Computed values

## Gd-substituted wurtzite AlN (33.3% cation-site substitution), (0001) film, -2% biaxial strain, one Al₃₂Gd₁₆N₄₈ SQS
r2SCAN+rVV10 results
remark: this method missed its lab check
optical permittivity perpendicular to c: 5.46
optical permittivity along c: 5.50

## wurtzite ZnO:In with 12.5% cation-site substitution and 6.25% of cation sites vacant for charge compensation, zero external stress, random alloy modelled by one Zn₃₉In₆O₄₈ SQS
HSE06 results
remark: the same calculation in r2SCAN+rVV10 missed its lab check
optical permittivity perpendicular to c: 3.73
optical permittivity along c: 3.80

## boron-doped wurtzite AlN, 16.7% of cation sites, column-ordered along the c direction, Al₄₀B₈N₄₈ supercell, zero stress
PBEsol results
remark: the same calculation in r2SCAN+rVV10 missed its lab check
optical permittivity perpendicular to c: 4.68
optical permittivity along c: 4.88

## La-substituted wurtzite Al₀.₆₇Sc₀.₃₃N (8.33% cation-site substitution), (0001) film, +2% biaxial strain, one Al₂₈Sc₁₆La₄N₄₈ SQS
LDA results
remark: the same calculation in r2SCAN+rVV10 missed its lab check
optical permittivity perpendicular to c: 5.98
optical permittivity along c: 6.20

## Ca-doped wurtzite GaN with 12.5% cation substitution and compensating N vacancies on 4.17% of N sites, zero external stress, random alloy modelled by one Ga₄₂Ca₆N₄₆ SQS
HSE06 results
remark: the same calculation in r2SCAN+rVV10 missed its lab check
optical permittivity perpendicular to c: 5.42
optical permittivity along c: 5.53

## wurtzite AlN co-doped with Zn (12.5% of cation sites) and Mo (4.17% of cation sites), zero external stress, random alloy modelled by one Al₄₀Zn₆Mo₂N₄₈ SQS
r²SCAN results
remark: the same calculation in r2SCAN+rVV10 missed its lab check
optical permittivity perpendicular to c: 4.97
optical permittivity along c: 5.46

## wurtzite AlN:Hf with 6.25% cation-site substitution and 2.08% of cation sites vacant for charge compensation, (0001) film, -1% biaxial strain, one Al₄₄Hf₃N₄₈ SQS
PBEsol results
remark: the same calculation in r2SCAN+rVV10 missed its lab check
optical permittivity perpendicular to c: 4.76
optical permittivity along c: 5.01

## wurtzite ZnO with Ca on 33.3% of the cation sites, stress-free, one quasi-random Zn32Ca16O48 cell
LDA results
remark: the same calculation in r2SCAN+rVV10 missed its lab check
optical permittivity perpendicular to c: 4.18
optical permittivity along c: 4.20